Computed values

1. monoclinic HfO₂ (P2₁/c, #14), carbon dopant on an oxygen site, O site with Hf coordination number 3 and average bond distance 2.08 Å, supercell moment 0 μB for charge +6, 1 μB for charge +5: r2SCAN meta-GGA (remark: it has rearranged away from the named sites; one charge is never the lowest (negative U); an unsure charge correction; such values missed their lab check) relaxation energy (charge +6, from the geometry of charge +5) 2.04 eV, Huang Rhys factor (charge +6, from the geometry of charge +5) 51, effective phonon energy (charge +6, along the +6/+5 configuration coordinate) 37 meV, relaxation energy (charge +5, from the geometry of charge +6) 1.53 eV, Huang Rhys factor (charge +5, from the geometry of charge +6) 35, effective phonon energy (charge +5, along the +6/+5 configuration coordinate) 40 meV